Computed values

[LAK] VTiCN (space group R3m, rhombohedral): density of electronic states g(E) within roughly 0.2 eV on either side of the Fermi level = 0.396 states/eV per atom, average band velocity magnitude at E_F = 4.511 10⁵ m/s
[r2SCAN+rVV10] PtTe (space group R-3m), +1% biaxial strain in the (0001) plane: density of electronic states g(E) within roughly 0.2 eV on either side of the Fermi level = 0.457 states/eV per atom, average band velocity magnitude at E_F = 8.589 10⁵ m/s
[DFT (PBEsol)] NiSi2 (space group Fm-3m): density of electronic states g(E) within roughly 0.2 eV on either side of the Fermi level = 0.298 states/eV per atom, average band velocity magnitude at E_F = 6.640 10⁵ m/s, G_VRH = 54.67 GPa, E_Hill = 146.9 GPa, C11 = 202.6 GPa, C12 = 134.3 GPa
[PW91] Cu (copper) (space group I4/mmm, tetragonal): density of electronic states g(E) within roughly 0.2 eV on either side of the Fermi level = 0.316 states/eV per atom, average band velocity magnitude at E_F = 10.72 10⁵ m/s
[DFT (PBE)] FeNi4 (space group C2/m), +0.8% uniaxial strain along [100]: density of electronic states g(E) within roughly 0.2 eV on either side of the Fermi level = 1.266 states/eV per atom, near-E_F spin polarization = -73.70 %, max. atomic spin moment m_s = 2.710 μB, strain energy = 0.577 meV/atom, stress along the uniaxial loading direction (positive for tension) = 2.264 GPa
[DFT (PBE)] Nb₃ZrSi₄ (space group Pm, monoclinic), at 2 GPa: density of electronic states g(E) within roughly 0.2 eV on either side of the Fermi level = 0.500 states/eV per atom
[DFT (PBEsol)] orthorhombic platinum silicide, -1.2% (001) biaxial strain: density of electronic states g(E) within roughly 0.2 eV on either side of the Fermi level = 0.243 states/eV per atom, strain energy = 4.081 meV/atom, average in-plane stress (tensile positive) = -3.569 GPa
[DFT (PBE)] Ag5CdSn2 (space group Pmm2): density of electronic states g(E) within roughly 0.2 eV on either side of the Fermi level = 0.248 states/eV per atom
[DFT (PBE)] BaBSiH (space group P3m1, trigonal): density of electronic states g(E) within roughly 0.2 eV on either side of the Fermi level = 0.074 states/eV per atom
[DFT (PBEsol)] VFeRu₂ (space group Fm3̄m, cubic): density of electronic states g(E) within roughly 0.2 eV on either side of the Fermi level = 0.940 states/eV per atom, average band velocity magnitude at E_F = 3.081 10⁵ m/s, near-E_F spin polarization = -6.70 %, max. atomic spin moment m_s = 2.914 μB
[DFT (PBE)] α-PdTi, uniaxial strain ∥ [010]: +4.5%, transverse dimensions constant: density of electronic states g(E) within roughly 0.2 eV on either side of the Fermi level = 1.433 states/eV per atom, average band velocity magnitude at E_F = 2.503 10⁵ m/s, strain energy = 21.93 meV/atom, stress along the uniaxial loading direction (positive for tension) = 9.025 GPa
[vdW-DF-cx] AgCsF₃ (space group I4/mcm, tetragonal): density of electronic states g(E) within roughly 0.2 eV on either side of the Fermi level = 0.277 states/eV per atom
[PBE+D3(BJ)] 1T-platinum diselenide, -4.5% biaxial strain parallel to (0001), zero out-of-plane strain: density of electronic states g(E) within roughly 0.2 eV on either side of the Fermi level = 0.273 states/eV per atom, strain energy = 69.86 meV/atom, average in-plane stress (tensile positive) = -13.67 GPa
[PW91] NiPdGe (space group P4/nmm, tetragonal), -1.5% (001) biaxial strain: density of electronic states g(E) within roughly 0.2 eV on either side of the Fermi level = 0.173 states/eV per atom
[RPBE] Ga₃SbN₄ (space group P4̄3m, cubic), using the Ga₃AlN₄ cell parameters: density of electronic states g(E) within roughly 0.2 eV on either side of the Fermi level = 0.357 states/eV per atom
[DFT (PBE)] GdPtHgZn (space group F-43m): density of electronic states g(E) within roughly 0.2 eV on either side of the Fermi level = 0.571 states/eV per atom, average band velocity magnitude at E_F = 6.876 10⁵ m/s, near-E_F spin polarization = -1.76 %, max. atomic spin moment m_s = 6.799 μB
[DFT (PBEsol)] SnBe₃ (space group P6̄m2, hexagonal): density of electronic states g(E) within roughly 0.2 eV on either side of the Fermi level = 0.455 states/eV per atom, average band velocity magnitude at E_F = 7.391 10⁵ m/s
[r2SCAN+SOC] WHfN₂ (space group P3m1, trigonal): density of electronic states g(E) within roughly 0.2 eV on either side of the Fermi level = 0.206 states/eV per atom, average band velocity magnitude at E_F = 2.053 10⁵ m/s
[r2SCAN meta-GGA] Nb3Ta3Al2 (space group R32), on the lattice of Nb3Mo3Al2: density of electronic states g(E) within roughly 0.2 eV on either side of the Fermi level = 1.206 states/eV per atom
[SCAN] MnPTe₃ (space group C2/m, monoclinic): density of electronic states g(E) within roughly 0.2 eV on either side of the Fermi level = 0.371 states/eV per atom, max. atomic spin moment m_s = 3.263 μB
[DFT-LDA] NiFeB₂ (space group Pmn2₁, orthorhombic) (remark: doubtful): density of electronic states g(E) within roughly 0.2 eV on either side of the Fermi level = 0.267 states/eV per atom
[DFT (PBEsol)] VZrHfN₃ (space group P3m1, trigonal), -1.6% (0001) biaxial strain (remark: doubtful): density of electronic states g(E) within roughly 0.2 eV on either side of the Fermi level = 0.469 states/eV per atom, strain energy = 7.816 meV/atom, average in-plane stress (tensile positive) = -7.587 GPa
[r2SCAN+rVV10] WReS2Se2 (space group P-6m2), +2.25% biaxial strain in the (0001) plane: density of electronic states g(E) within roughly 0.2 eV on either side of the Fermi level = 0.609 states/eV per atom, strain energy = 9.363 meV/atom, average in-plane stress (tensile positive) = 2.998 GPa
[DFT-LDA] PtCoFe₂ (space group Cmcm, orthorhombic), strained +3% in shear between [010] and [100]: density of electronic states g(E) within roughly 0.2 eV on either side of the Fermi level = 0.874 states/eV per atom, near-E_F spin polarization = -45.85 %, max. atomic spin moment m_s = 2.685 μB